Simulation summary

| crystal | symmetry | system | method | result |
|---|---|---|---|---|
| MnNbPd₆ | P4/mmm, No. 123 | - | DFT (PBEsol) | density of states within about 0.2 eV of the Fermi level 0.357 states/eV per atom; spin polarisation near the Fermi level 33.55 %; shear modulus (Hill average) 92.33 GPa; Young's modulus (Hill average) 240.4 GPa; elastic constant C11 339.6 GPa; elastic constant C12 101.1 GPa |
| PtS₆V₂ | C2/m, No. 12 | at 6 GPa | HSE12s | density of states within about 0.2 eV of the Fermi level 0.117 states/eV per atom |
| NbRh | Pmma, No. 51 | - | PBEsol+SOC | density of states within about 0.2 eV of the Fermi level 1.017 states/eV per atom |
| Pt2Mo-type VNi2 | Immm | +1.2% biaxial strain in the (001) plane | optB86b-vdW | density of states within about 0.2 eV of the Fermi level 0.901 states/eV per atom; mean Fermi velocity 3.397 10⁵ m/s |